DFT results

compound	case	method	remark	ΔE for host + SbH3(g) → host with Sb in place of one Ti + 3/2 H2(g) + Ti(s) [eV]	energy of segregation from the corresponding site 4.7 Å deep to this site (negative if favorable) [eV]
substitutional Sb at the Ti site 1.8 Å below the Si-terminated C54-TiSi2(111) surface	Sb relaxes to an off-site position, axes chosen so that a < b < c	r2SCAN+rVV10 on rescaled rev-vdW-DF2 geometries	the same calculation in rev-vdW-DF2 missed its lab check on pure metals; the clean surface is partly reconstructed	1.67	-2.41